compound, space group, case, method, average distance from each atom to its closest neighbor [Å], slab thickness between the outermost nuclei [Å], shortest interatomic contact [Å]
Ti₅In, Cmmm, "(010) surface, 12.5 Å slab", r2SCAN, 2.836, 10.32, 2.813
Ca₂CdAs₂, Cmc2₁, "(110) surface, 12.4 Å slab", HSE06, 2.750, 11.76, 2.588